Computed values

isolated system of one neutral aluminum atom and one neutral thallium atom, lowest state found, head-on (180° c.m. scattering), c.m. energies by scalar-relativistic r2SCAN (remark: not checked against measurements; lacks spin-orbit coupling, which matters here) → distance of closest approach (at 1 eV) 1.981 Å, distance of closest approach (at 3 eV) 1.845 Å, distance of closest approach (at 10 eV) 1.609 Å, distance of closest approach (at 30 eV) 1.348 Å, distance of closest approach (at 100 eV) 1.063 Å
bare W(110), reaction Mo(C6H6)2 → Mo(C6H6)* + C6H6* at a full inhibitor layer of acetylacetone (enol) (bound by Hacac → C5H7O2* + ½ H2; 2.7 per nm²), 1.48 nm² cell, gas at 10 Pa by transition-state theory on optB88-vdW//r2SCAN+rVV10 (remark: not checked against measurements; a structure isn't fully relaxed; from a constrained structure, not a true saddle; the final products' energy is unknown; the inhibitors move aside, over an unknown barrier; with estimated vibrations) → log10 of the net rate per site in s⁻¹, ignoring competing reactions (150 °C) -64.0, log10 of the net rate per site in s⁻¹, ignoring competing reactions (250 °C) -52.1, log10 of the net rate per site in s⁻¹, ignoring competing reactions (350 °C) -43.9
the reaction WBr5* + Si* → WBr4* + SiBr* on Si-terminated tetragonal WSi2(112) by harmonic transition-state theory on RPBE//rev-vdW-DF2 (remark: further bonds break past the saddle) → log10 of the forward rate constant in s⁻¹ (200 °C, per site at unit coverages) 3.6, log10 of the forward rate constant in s⁻¹ (300 °C, per site at unit coverages) 5.1, log10 of the forward rate constant in s⁻¹ (400 °C, per site at unit coverages) 6.2
OH-terminated amorphous Ta2O5 (4.7 OH nm⁻²), HfCl4 adsorbed on a full inhibitor layer of acetic acid (bound by AcOH + OH* → C2H3O2* + H2O; 3.9 per nm²), 1.27 nm² of surface per supercell by transition-state theory on ωB97M-V//r2SCAN+rVV10 (remark: not checked against measurements; one patch of a glass that a learned potential made; the slab has a lower form; with estimated vibrations) → Arrhenius activation energy of molecular desorption (250 °C) 1.90 eV, log10 of the rate constant of molecular desorption in s⁻¹ (150 °C) -5.6, log10 of the rate constant of molecular desorption in s⁻¹ (250 °C) -1.2, log10 of the rate constant of molecular desorption in s⁻¹ (350 °C) 1.7